## dissociation of adsorbed H2 into 2 adsorbed H atoms on Rh(211) at an EtCp coverage of 2.2 nm⁻², cell cross-section 1.78 nm^2
RPBE//rev-vdW-DF2 results
remark: the layer rearranges into a higher form than its reference, and a lower one may exist; the search may have missed a lower arrangement of the layer
reverse barrier height, Eb,rev, from products at infinite separation on the surface: 0.93 eV
transition-state energy referenced to the vapour-phase reactant: 0.31 eV

## SiH2Cl2* → SiH2Cl* + Cl* on Si-terminated PtSi(011) (b < a < c) with 15.8 Si nm⁻² preadsorbed, cell cross-section 1.58 nm^2
r²SCAN+rVV10//rev-vdW-DF2 results
remark: the same calculation in rev-vdW-DF2 missed its lab check on clean surfaces' barriers; the surface itself rearranges; the layer rearranges into a lower form than its reference; the search may have missed a lower arrangement of the layer
reverse barrier height, Eb,rev, from products at infinite separation on the surface: 1.72 eV